Calculated properties

formula	space group	functional	incompressibility [GPa]
Sr2AsI	R-3m, #166	r2SCAN	29